## bare TiN(100), ordered monolayer of the carboxylic acid C12H25NO2 (R-COOH → RCOO* + ½ H2, R = 11-aminoundecyl), 3.74 molecules per nm², 1 per cell
optB88-vdW on rev-vdW-DF2 geometries results
remark: this kind of calculation missed its lab check; such changes were mostly too negative; noisy by about 0.05 eV
ΔΦ: -0.27 eV

## adsorbate-free W(110) surface, ordered monolayer of the phosphonic acid C11H26NO3P (R-PO(OH)2 → RPO3H* + ½ H2, R = 11-aminoundecyl), 3.54 molecules per nm², 1 per cell
BEEF-vdW on rev-vdW-DF2 geometries results
remark: this kind of calculation missed its lab check; such changes were mostly too negative
ΔΦ: -2.57 eV

## bare β-Ga2O3(010), ordered monolayer of the carboxylic acid C7H6O2 (R-COOH → RCOO* + H*, R = phenyl, H* on a surface anion), 1.46 molecules per nm², 1 per cell
BEEF-vdW on rev-vdW-DF2 geometries results
remark: this kind of calculation missed its lab check; such changes were mostly too negative
work function shift relative to the uncoated surface, from the vacuum potential step in the absence of band bending: -1.46 eV

## adsorbate-free Cu(100) surface, ordered monolayer of the thiol C7H8S (R-SH → RS* + ½ H2, R = benzyl), 4.51 molecules per nm², 2 per cell
BEEF-vdW on rev-vdW-DF2 geometries results
remark: this kind of calculation missed its lab check; without the metal adatoms that real thiolates bind; such changes were mostly too negative
ΔΦ: -1.19 eV

## clean MgO(100), ordered monolayer of the amine C12H27N (R-NH2 → RNH2*, R = dodecyl), 3.25 molecules per nm², 2 per cell
r2SCAN+rVV10 on rev-vdW-DF2 geometries results
remark: this kind of calculation missed its lab check; such changes were mostly too negative
work function shift relative to the uncoated surface, from the vacuum potential step in the absence of band bending: -1.39 eV

## clean AlN(10-10), ordered monolayer of the carboxylic acid C12H24O3 (R-COOH → RCOO* + H*, R = 11-hydroxyundecyl, H* on a surface anion), 3.24 molecules per nm², 1 per cell
rev-vdW-DF2 results
remark: this kind of calculation missed its lab check; such changes were mostly too negative
work function shift relative to the uncoated surface, from the vacuum potential step in the absence of band bending: -1.29 eV

## bare Pt(111), ordered monolayer of the phosphonic acid C12H27O3P (R-PO(OH)2 → RPO3* + H2, R = dodecyl), 4.28 molecules per nm², 2 per cell
optB88-vdW on rev-vdW-DF2 geometries results
remark: this kind of calculation missed its lab check; such changes were mostly too negative; noisy by about 0.05 eV
ΔΦ: -1.50 eV

## bare tetragonal SrTiO3(001), SrO-ended, ordered monolayer of the thiol C4H10S (R-SH → RS* + H*, R = butyl, H* on a surface anion), 4.95 molecules per nm², 3 per cell
BEEF-vdW on rev-vdW-DF2 geometries results
remark: this kind of calculation missed its lab check; such changes were mostly too negative; protons moved, so the layer isn't quite the equation's product
work function shift relative to the uncoated surface, from the vacuum potential step in the absence of band bending: 2.05 eV

## adsorbate-free Ir(111) surface, ordered monolayer of the amine C4H11N (R-NH2 → RNH2*, R = butyl), 4.49 molecules per nm², 2 per cell
optB88-vdW on rev-vdW-DF2 geometries results
remark: this kind of calculation missed its lab check; such changes were mostly too negative; noisy by about 0.05 eV
ΔΦ: -3.35 eV

## clean RuAl(110), ordered monolayer of the amine C10H6F17N (R-NH2 → RNH2*, R = 1H,1H,2H,2H-perfluorodecyl), 2.28 molecules per nm², 2 per cell
r2SCAN+rVV10 on rev-vdW-DF2 geometries results
remark: this kind of calculation missed its lab check; r2SCAN+rVV10's magnetism here may be an artefact; such changes were mostly too negative
ΔΦ: -1.00 eV

## pristine (10-10) surface of wurtzite ZnO, ordered monolayer of the carboxylic acid C12H24O3 (R-COOH → RCOO* + H*, R = 11-hydroxyundecyl, H* on a surface anion), 3.98 molecules per nm², 2 per cell
r2SCAN+rVV10 on rev-vdW-DF2 geometries results
remark: this kind of calculation missed its lab check; such changes were mostly too negative
work function shift relative to the uncoated surface, from the vacuum potential step in the absence of band bending: -1.21 eV

## rutile TiO2, clean (110) surface, ordered monolayer of the alcohol C18H38O (R-OH → RO* + H*, R = octadecyl, H* on a surface anion), 5.23 molecules per nm², 2 per cell
BEEF-vdW on rev-vdW-DF2 geometries results
remark: this kind of calculation missed its lab check; sensitive to the slab's thickness; such changes were mostly too negative; not every molecule is bonded to the surface; protons moved, so the layer isn't quite the equation's product
work function shift relative to the uncoated surface, from the vacuum potential step in the absence of band bending: -1.57 eV